We ran DFT-r2SCAN on the (110) surface of La3Fe4Sn13 (Pm-3n) and found that its surface energy per unit area is 0.67 J/m². When a (023)-oriented B1 O1 Ti3 surface (Cmcm) is calculated with DFT-r2SCAN, the surface energy per unit area is 2.22 J/m². When the (001) surface of Cu2MgSiTe4 (I-42m) is calculated with DFT-r2SCAN (remark: may be polar), the surface energy per unit area is 0.86 J/m². We ran r2SCAN+rVV10 on a (2-11)-oriented Mg1 Na3 O5 Ta1 surface (P-1) and found that its surface energy per unit area is 0.95 J/m².